Calculated properties

Within DFT-r2SCAN, K2CdGe2F12 (space group P-4, no. 81) is found to have a crystal density of 3.54 g cm⁻³ and an energy of cohesion of 4.04 eV per atom.